[HSE] Nd3SmPa4O16 (neodymium samarium protactinium oxide) (space group P-4m2) (remark: 4f levels left out): calculated band gap = 4.4 eV